First-principles data

crystal, space group, system, method, remark, result
tetragonal SrCaTi2N4, "P4mm, no. 99", "C-for-N substitution (CN) (site 3 of 3), 1 of 16 replaced", r²SCAN, -, "unit-cell edge length c 7.629 Å; ⟨dNN⟩ (dopant site, 4-fold coordination) 2.059 Å; per-atom volume change ΔV/V0 0.514 %"
tetragonal Mg2Sc3Zr, "P4/mmm, no. 123", -, r²SCAN, doubtful, unit-cell edge length c 13.24 Å
rhombohedral Na2TaBiO6, "R3, no. 146", "Cd-for-Na substitution (CdNa) (site 2 of 2), 1 of 8 replaced", r²SCAN, doubtful, "unit-cell edge length c 13.99 Å; ⟨dNN⟩ (dopant site, 3-fold coordination) 2.220 Å"
delafossite AgInO2, R-3m, "V substituting for In, 1 in 7", r²SCAN, doubtful, unit-cell edge length c 18.88 Å
tetragonal GeS2, "I-42d, no. 122", "I-for-S substitution (IS), 1 of 20 replaced", HSE, -, "unit-cell edge length c 9.021 Å; ⟨dNN⟩ (dopant site, 2-fold coordination) 2.790 Å; per-atom volume change ΔV/V0 4.892 %"
rhombohedral PbBrI, "R-3m, no. 166", "Te-for-I substitution (TeI), 1 of 8 replaced", r2SCAN+rVV10, doubtful, unit-cell edge length c 40.06 Å